Simulation summary

Compound	Space group	Case	Method	Remark	Result	lab value
NaLiS2	P63/mmc	-	SCAN	-	electron effective mass m* 0.44 m_0	-
lithium hydride	Fm-3m	+3% uniaxial strain along [110]	HSE06@PBE	-	calculated energy band gap 3.8 eV	-
cadmium germanium phosphide chalcopyrite	-	-	LDA	-	calculated minimum direct energy gap 0.638 eV	band gap 1.8 eV (0 K)
In3AsSb2	Imm2	at 1 GPa	PET-OMat-S (machine-learned potential)	without LO-TO splitting	top zone-centre optical mode 203 cm^-1	-
Ba2NbSnO6	P4/mmm	-	revPBE	doubtful	DOS within ~0.2 eV of EF 0.117 states/eV per atom	-
wurtzite gallium nitride	-	-	GGA-PBEsol	-	lowest ω_opt(Γ) (< 0 if imaginary) 137.9 cm^-1; average high-frequency dielectric constant 5.839; static refractive index n(0) averaged over directions 2.416	electronic permittivity 5.5, refractive index 2.5 (wurtzite, 298 K, near band gap energy)
Au5HBr4	I4/mmm	-	GGA-PBEsol	doubtful: it includes the strain energy of another functional's geometry	enthalpy of formation 0.0 eV atom⁻¹	-
InBiGaAlSb4	Aem2	-3% biaxial strain in the (100) plane	r²SCAN	-	maximum distance from Ga to its first-shell neighbors 2.716 Å; strain component in the direction normal to (100) 3.861 %	-
Cu2PBr	P-6m2	at 4 GPa	optB88-vdW	-	DOS within ~0.4 eV of EF 0.345 states/eV per atom	-
Ba2Zr6BCl17	I4/m	at 1 GPa	GLLB-SC	-	calculated minimum direct energy gap 1.979 eV	-
molybdenum diselenide	-	ultrathin sheet, +2% biaxial strain in its plane	HSE06@PBE	-	IP 5.5 eV	-
YAlN2	I41/amd	-	RPBE	-	calculated minimum direct energy gap 1.208 eV	-
GeSb2SeTe3	R3m	-	rVV10	-	calculated energy band gap 0.0 eV	-
Si5CGe4	Imm2	-	r2SCAN+rVV10	-	enthalpy of formation 0.1 eV atom⁻¹	-
Ga2AlPAs2	Imm2	-	PET-OMat-S+D3(BJ) (machine-learned potential)	-	enthalpy of formation -0.4 eV atom⁻¹	-
tricobalt boride	P-3m1	-	GGA-PBE	doubtful	DOS within ~0.2 eV of EF 0.948 states/eV per atom	-